Computed values

Calculations on the aqueous half-reaction [Cu(C2O4)2(H2O)]²⁻ + e⁻ ⇌ [Cu(C2O4)2]³⁻ + H2O (ligand, in any protonation state: oxalate) with PBE0-D3(BJ)/SMD//B3LYP-D4 with no outer waters and a literature proton hydration energy (remark: the same calculation in ωB97M-V/SMD missed its lab check; the method's mean absolute error on like measurements is 0.38 V) yield a standard reduction potential vs SHE of -0.64 V.
Calculations on the aqueous half-reaction [Cu(CH3S)(H2O)4]⁺ + e⁻ ⇌ [Cu(CH3S)(H2O)2] + 2 H2O (ligand, in any protonation state: methanethiolate) with ωB97M-V/SMD//B3LYP-D4 with no outer waters and a literature proton hydration energy (remark: this method missed its lab check; the method's mean absolute error on like measurements is 0.49 V) yield a standard reduction potential vs SHE of 0.73 V.
Calculations on the aqueous half-reaction [MoOF4(H2O)] + e⁻ ⇌ [MoOF4(H2O)]⁻ with LC-ωPBE-D3(BJ)/SMD//B3LYP-D4 with no outer waters and a literature proton hydration energy (remark: the same calculation in ωB97M-V/SMD missed its lab check; the method's mean absolute error on like measurements is 0.44 V) yield a standard reduction potential vs SHE of 1.12 V.
With r²SCAN-D4/SMD//B3LYP-D4 with 12 explicit outer waters, we obtain for the aqueous half-reaction [MoOF2(OH)2]⁻ + H2O + H⁺ + e⁻ ⇌ [MoF2(OH)3(H2O)]⁻ (remark: the method's mean absolute error on like measurements is 0.30 V) a standard reduction potential vs SHE of -0.48 V.
Calculations on the 1e⁻ reduction of aqueous [VOCl2(H2O)3]⁺ with LC-ωPBE-D3(BJ)/SMD//B3LYP-D4 with no outer waters and a literature proton hydration energy (remark: the same calculation in ωB97M-V/SMD missed its lab check; the method's mean absolute error on like measurements is 0.44 V) yield a standard reduction potential vs SHE of 2.22 V.
Calculations on the aqueous half-reaction [Ru(H2PO4)(H2O)5]²⁺ + e⁻ ⇌ [Ru(H2PO4)(H2O)5]⁺ (ligand, in any protonation state: phosphate) with ωB97M-V/SMD//B3LYP-D4 with no outer waters and a literature proton hydration energy (remark: this method missed its lab check; the method's mean absolute error on like measurements is 0.49 V) yield a standard reduction potential vs SHE of 0.77 V.
With ωB97M-V/SMD//B3LYP-D4 with no outer waters, we obtain for the formation of [Ru(OH)(H2O)5]⁺ by H⁺-coupled single-electron reduction of [Ru(OH)2(H2O)4]⁺ in water (remark: this method missed its lab check; the method's mean absolute error on like measurements is 0.49 V) a standard reduction potential vs SHE of 0.12 V.
With ωB97M-V/SMD//B3LYP-D4 with no outer waters and a literature proton hydration energy, we obtain for the electrode reaction [Sb(OH)4(H2O)2]⁺ + 2 e⁻ = [Sb(OH)4]⁻ + 2 H2O in water (remark: this method missed its lab check; the method's mean absolute error on like measurements is 0.49 V) a standard reduction potential vs SHE of 0.56 V.
With r²SCAN-D4/SMD//B3LYP-D4 with 12 explicit outer waters, we obtain for the aqueous half-reaction [Ru(C3H4N2)(H2O)5]³⁺ + e⁻ ⇌ [Ru(C3H4N2)(H2O)5]²⁺ (ligand, in any protonation state: imidazole) (remark: the method's mean absolute error on like measurements is 0.30 V) a standard reduction potential vs SHE of -0.04 V.
Calculations on the aqueous half-reaction [Cu(C2H3N)(H2O)4]²⁺ + e⁻ ⇌ [Cu(C2H3N)(H2O)3]⁺ + H2O (ligand, in any protonation state: acetonitrile) with ωB97M-V/SMD//B3LYP-D4 with 12 explicit outer waters (remark: the method's mean absolute error on like measurements is 0.19 V) yield a standard reduction potential vs SHE of 0.38 V.
Calculations on the aqueous half-reaction [Au(OH)(H2O)3]²⁺ + 2 e⁻ ⇌ [Au(OH)(H2O)] + 2 H2O with PBE0-D3(BJ)/SMD//B3LYP-D4 with no outer waters and a literature proton hydration energy (remark: the same calculation in ωB97M-V/SMD missed its lab check; the method's mean absolute error on like measurements is 0.38 V) yield a standard reduction potential vs SHE of 1.64 V.
With ωB97M-V/C-PCM//B3LYP-D4 with no outer waters, we obtain for the aqueous half-reaction [MoO2Cl2(OH)(H2O)]⁻ + H⁺ + e⁻ ⇌ [MoOCl2(OH)2(H2O)]⁻ (remark: the same calculation in ωB97M-V/SMD missed its lab check) a standard reduction potential vs SHE of 0.46 V.
With LC-ωPBE-D3(BJ)/SMD//B3LYP-D4 with no outer waters, we obtain for the aqueous half-reaction [Cr(OH)2(H2O)4]⁺ + H⁺ + e⁻ ⇌ [Cr(OH)(H2O)4]⁺ + H2O (remark: the same calculation in ωB97M-V/SMD missed its lab check; the method's mean absolute error on like measurements is 0.44 V) a standard reduction potential vs SHE of 0.03 V.
Calculations on the aqueous half-reaction [Fe(C3H4N2)(H2O)5]³⁺ + e⁻ ⇌ [Fe(C3H4N2)(H2O)5]²⁺ (ligand, in any protonation state: imidazole) with r²SCAN-D4/SMD//B3LYP-D4 with no outer waters and a literature proton hydration energy (remark: the same calculation in ωB97M-V/SMD missed its lab check; the method's mean absolute error on like measurements is 0.26 V) yield a standard reduction potential vs SHE of 1.01 V.
Calculations on the aqueous half-reaction [Ru(OH)3(H2O)3] + H⁺ + e⁻ ⇌ [Ru(OH)2(H2O)4] with LC-ωPBE-D3(BJ)/SMD//B3LYP-D4 with no outer waters (remark: the same calculation in ωB97M-V/SMD missed its lab check; the method's mean absolute error on like measurements is 0.44 V) yield a standard reduction potential vs SHE of -0.45 V.
Calculations on the formation of [VF2(OH)(H2O)3]⁺ by H⁺-coupled single-electron reduction of [VOF2(H2O)3]⁺ in water with ωB97M-V/C-PCM//B3LYP-D4 with no outer waters (remark: the same calculation in ωB97M-V/SMD missed its lab check) yield a standard reduction potential vs SHE of 1.25 V.
Calculations on the aqueous half-reaction [MoO(OH)4]⁻ + H2O + H⁺ + e⁻ ⇌ [Mo(OH)5(H2O)]⁻ with ωB97M-V/SMD//B3LYP-D4 with 12 explicit outer waters (remark: the method's mean absolute error on like measurements is 0.19 V) yield a standard reduction potential vs SHE of -0.38 V.
Calculations on the aqueous half-reaction [Fe(NH3)3(H2O)3]³⁺ + e⁻ ⇌ [Fe(NH3)3(H2O)3]²⁺ with r²SCAN-D4/SMD//B3LYP-D4 with 12 explicit outer waters (remark: the method's mean absolute error on like measurements is 0.30 V) yield a standard reduction potential vs SHE of 0.39 V.
Calculations on the aqueous half-reaction [PtCl2(OH)2(H2O)2] + 2 H⁺ + 2 e⁻ ⇌ [PtCl2(H2O)2] + 2 H2O with ωB97M-V/C-PCM//B3LYP-D4 with no outer waters (remark: the same calculation in ωB97M-V/SMD missed its lab check) yield a standard reduction potential vs SHE of 1.26 V.
Calculations on the aqueous half-reaction [RuO2(H2O)4]²⁺ + 2 H⁺ + 2 e⁻ ⇌ [RuO(H2O)5]²⁺ with ωB97M-V/SMD//B3LYP-D4 with 12 explicit outer waters (remark: the method's mean absolute error on like measurements is 0.19 V) yield a standard reduction potential vs SHE of 1.70 V.
Calculations on the aqueous half-reaction [Fe(CN)5(H2O)]²⁻ + e⁻ ⇌ [Fe(CN)5(H2O)]³⁻ (ligand, in any protonation state: cyanide) with PBE0-D3(BJ)/SMD//B3LYP-D4 with no outer waters and a literature proton hydration energy (remark: the same calculation in ωB97M-V/SMD missed its lab check; the method's mean absolute error on like measurements is 0.38 V; a species may have a lower form) yield a standard reduction potential vs SHE of -0.09 V.
Calculations on the aqueous half-reaction [Cr(OH)3(H2O)3] + H⁺ + e⁻ ⇌ [Cr(OH)2(H2O)2] + 2 H2O with ωB97M-V/SMD//B3LYP-D4 with 12 explicit outer waters (remark: the method's mean absolute error on like measurements is 0.19 V) yield a standard reduction potential vs SHE of -0.45 V.
Calculations on the aqueous half-reaction [Mn(HO2)(H2O)5]²⁺ + e⁻ ⇌ [Mn(HO2)(H2O)5]⁺ (ligand, in any protonation state: peroxide) with PBE0-D3(BJ)/SMD//B3LYP-D4 with 12 explicit outer waters (remark: the method's mean absolute error on like measurements is 0.19 V; spin-contaminated) yield a standard reduction potential vs SHE of 0.87 V.
With ωB97M-V/C-PCM//B3LYP-D4 with no outer waters and a literature proton hydration energy, we obtain for the aqueous half-reaction [Pt(OH)4(H2O)2] + 2 e⁻ ⇌ [Pt(OH)4]²⁻ + 2 H2O (remark: the same calculation in ωB97M-V/SMD missed its lab check) a standard reduction potential vs SHE of 0.35 V.
With PBE0-D3(BJ)/SMD//B3LYP-D4 with no outer waters and a literature proton hydration energy, we obtain for the aqueous half-reaction [Co(NH3)4(H2O)2]³⁺ + e⁻ ⇌ [Co(NH3)4(H2O)2]²⁺ (remark: the same calculation in ωB97M-V/SMD missed its lab check; the method's mean absolute error on like measurements is 0.38 V) a standard reduction potential vs SHE of 1.27 V.
Calculations on the aqueous half-reaction [CeF6]²⁻ + e⁻ ⇌ [CeF6]³⁻ with r²SCAN-D4/SMD//B3LYP-D4 with no outer waters and a literature proton hydration energy (remark: the same calculation in ωB97M-V/SMD missed its lab check; the method's mean absolute error on like measurements is 0.26 V; Ce's f orbital was held fixed, which can move it by several kJ/mol) yield a standard reduction potential vs SHE of -1.34 V.
With ωB97M-V/SMD//B3LYP-D4 with 12 explicit outer waters, we obtain for the aqueous half-reaction [Co(HO2)(H2O2)(O2)(H2O)3] + e⁻ ⇌ [Co(HO2)3(H2O)3]⁻ (ligand, in any protonation state: peroxide) (remark: the method's mean absolute error on like measurements is 0.19 V; a ligand is largely a radical, so the oxidation state is only formal) a standard reduction potential vs SHE of 0.74 V.
With PBE0-D3(BJ)/SMD//B3LYP-D4 with no outer waters and a literature proton hydration energy, we obtain for the aqueous half-reaction [Cu(C10H12N2O8)]²⁻ + H2O + e⁻ ⇌ [Cu(C10H12N2O8)(H2O)]³⁻ (ligand, in any protonation state: ethylenediaminetetraacetate) (remark: the same calculation in ωB97M-V/SMD missed its lab check; the method's mean absolute error on like measurements is 0.38 V) a standard reduction potential vs SHE of -1.01 V.
Calculations on the aqueous half-reaction [MnCl2(H2O)4]⁺ + e⁻ ⇌ [MnCl2(H2O)4] with PBE0-D3(BJ)/SMD//B3LYP-D4 with no outer waters and a literature proton hydration energy (remark: the same calculation in ωB97M-V/SMD missed its lab check; the method's mean absolute error on like measurements is 0.38 V) yield a standard reduction potential vs SHE of 1.46 V.
With ωB97M-V/SMD//B3LYP-D4 with no outer waters and a literature proton hydration energy, we obtain for the aqueous half-reaction [VO2(H2O)4]⁺ + e⁻ ⇌ [VO(OH)2(H2O)2] + H2O (remark: this method missed its lab check; the method's mean absolute error on like measurements is 0.49 V) a standard reduction potential vs SHE of 1.16 V.
Calculations on the aqueous half-reaction [IrCl2(H2O)4]²⁺ + e⁻ ⇌ [IrCl2(H2O)4]⁺ with PBE0-D3(BJ)/SMD//B3LYP-D4 with 12 explicit outer waters (remark: the method's mean absolute error on like measurements is 0.19 V) yield a standard reduction potential vs SHE of 1.36 V.
With PBE0-D3(BJ)/SMD//B3LYP-D4 with 12 explicit outer waters, we obtain for the aqueous half-reaction [WO3(OH)]⁻ + 2 H2O + e⁻ ⇌ [WO(OH)5]²⁻ (remark: the method's mean absolute error on like measurements is 0.19 V) a standard reduction potential vs SHE of -1.36 V.